Calculated properties

When a freestanding sheet of ordered WS1.5Se0.5 is calculated with DFT-LDA (remark: doubtful), the E_vac − E_CBM is 3.71 eV.